{"compound": "Ge2 O6 Ti1", "space_group": "#21", "system": "cell parameters taken from SnGe2O6", "method": "r²SCAN", "calculated smallest direct gap [eV]": 4.478}
{"compound": "Cu1 H3 K1", "space_group": "#140", "system": "+2.4% [110] uniaxial strain", "method": "PBE+D3(BJ)", "remark": "doubtful: this method may have relaxed the cell to another structure than the given one", "calculated smallest direct gap [eV]": 0.275}